Computed values

monoclinic Ti2V2O7 (space group C2/m)
functional: PET-OMat-S (machine-learned potential)
remark: without LO-TO splitting
top optical phonon: 873 cm-1